Simulation summary

RPBE predicts that Cu at the Σ5 (210)[001] symmetric tilt grain boundary in fcc Al (1.12 solute atoms per nm²) (remark: the same calculation in r2SCAN missed its lab check) has a lowest segregation energy E_seg,min with respect to the most stable solute site in bulk Al (negative if bound) of -0.47 eV.